single Al adatom at a type-A step edge (square microfacet) of Zn(0001) / RPBE (remark: the same calculation in r2SCAN+rVV10 missed its lab check on metal adatoms; the adatom is metastable, as it's lower once it enters or rearranges the surface) / ΔE<sub>ads</sub> at the bottom of the step, from the free atom (negative for exothermic adsorption): -2.650 eV